ordered ScIn0.5Ga0.5O3 [R3, no. 146], +0.5% biaxial strain parallel to (0001); PBE; energy relative to the unstrained cell 0.558 meV/atom; mean in-plane stress, positive in tension 1.672 GPa
ordered Al0.5In0.5BSb2 [P-4m2, no. 115], +2% biaxial strain parallel to (110); PET-OMat-S (machine-learned potential); energy relative to the unstrained cell 5.048 meV/atom; mean in-plane stress, positive in tension 1.620 GPa
GaSbBr6, 2D slab, +1.5% in-plane biaxial strain; PET-MAD-S 1.6 (machine-learned potential); energy relative to the unstrained cell 1.906 meV/atom; mean in-plane stress, positive in tension 0.394 N/m
CuGaAsCl [Cc, no. 9], +1.5% strain applied along the [010] axis; PBE; energy relative to the unstrained cell 0.950 meV/atom; uniaxial stress, positive in tension 0.859 GPa
Pd2Co3 [R-3m], -0.8% biaxial strain in the (001) plane; MEAM (force field); energy relative to the unstrained cell 1.765 meV/atom; mean in-plane stress, positive in tension -2.840 GPa
wurtzite magnesium oxide [P63mc, no. 186], under uniaxial strain of +1.6% in the [11-20] direction, other dimensions fixed; PBEsol; energy relative to the unstrained cell 1.637 meV/atom; uniaxial stress, positive in tension 3.024 GPa
ordered Ba0.5Sr0.5TiO3 [P4/mmm, no. 123], +1% strain applied along the [110] axis; MACE-MPA-0 (machine-learned potential); energy relative to the unstrained cell 0.882 meV/atom; uniaxial stress, positive in tension 2.201 GPa
WS2 (tungsten disulfide), 2D slab, +0.8% in-plane biaxial strain; r²SCAN; energy relative to the unstrained cell 2.080 meV/atom; mean in-plane stress, positive in tension 1.486 N/m
ordered In0.5Ga0.5Se [I222, no. 23], +1.2% biaxial strain parallel to (001); r²SCAN; energy relative to the unstrained cell 1.379 meV/atom; mean in-plane stress, positive in tension 0.754 GPa
Cd2SeTe [P3m1], -3% uniaxial strain along [1-100]; AM05; energy relative to the unstrained cell 3.680 meV/atom; uniaxial stress, positive in tension -1.204 GPa
Zn3SSeTe [Cm, no. 8], -1.6% strain applied along the [010] axis; revPBE+D3(BJ); energy relative to the unstrained cell 1.237 meV/atom; uniaxial stress, positive in tension -1.034 GPa
Hf3ZrO8 [Amm2], +0.8% biaxial strain in the (100) plane; r²SCAN; energy relative to the unstrained cell 1.079 meV/atom; mean in-plane stress, positive in tension 2.299 GPa
SnSi5Ge6 [P3m1], +3% biaxial strain in the (0001) plane; PBEsol; energy relative to the unstrained cell 20.11 meV/atom; mean in-plane stress, positive in tension 4.722 GPa
GaS (gallium(II) sulfide), 2D slab, +2.4% in-plane biaxial strain; PBE; energy relative to the unstrained cell 8.834 meV/atom; mean in-plane stress, positive in tension 2.111 N/m
epsilon-indium monoselenide [P-6m2, no. 187], +3% biaxial strain parallel to (0001); PBE+D4; energy relative to the unstrained cell 10.88 meV/atom; mean in-plane stress, positive in tension 1.894 GPa
TiNb2TaC4 [P2/m], +1.2% uniaxial strain along [010]; PET-MAD-S 1.6 (machine-learned potential); energy relative to the unstrained cell 1.586 meV/atom; uniaxial stress, positive in tension 4.082 GPa
ZnSnO3 (zinc metastannate) [C2/m, no. 12], +3% strain applied along the [001] axis; PET-OMat-S (machine-learned potential); energy relative to the unstrained cell 4.332 meV/atom; uniaxial stress, positive in tension 3.724 GPa
ordered Al0.5Ga0.5P0.75As0.25 [Pm, no. 6], under uniaxial strain of +1.6% in the [100] direction, other dimensions fixed; GFN1-xTB (tight binding); energy relative to the unstrained cell 2.369 meV/atom; uniaxial stress, positive in tension 2.109 GPa
Fe4Ta2O9 [P-3c1, no. 165], +1.5% biaxial strain parallel to (0001); MACE-MPA-0 (machine-learned potential); energy relative to the unstrained cell 3.904 meV/atom; mean in-plane stress, positive in tension 3.504 GPa
CsRbSnI6 [F-43m, no. 216], -0.75% biaxial strain parallel to (111); PBEsol; energy relative to the unstrained cell 0.393 meV/atom; mean in-plane stress, positive in tension -0.204 GPa
ZnCo2S4 [Fd-3m], +2% uniaxial strain along [001]; PBEsol; energy relative to the unstrained cell 2.267 meV/atom; uniaxial stress, positive in tension 2.529 GPa
AlIn2GaAs4 [P-42m], +1.6% uniaxial strain along [001]; SevenNet-l3i5 (machine-learned potential); energy relative to the unstrained cell 1.141 meV/atom; uniaxial stress, positive in tension 0.879 GPa
ordered Cd0.5Zn0.5S0.5Se0.5 [Pmm2, no. 25], -0.8% biaxial strain parallel to (001); Stillinger-Weber (force field); energy relative to the unstrained cell 1.038 meV/atom; mean in-plane stress, positive in tension -0.880 GPa
ordered Sn0.5Ge0.5O [P4/nmm, no. 129], -3% biaxial strain parallel to (001); LDA; energy relative to the unstrained cell 21.51 meV/atom; mean in-plane stress, positive in tension -8.144 GPa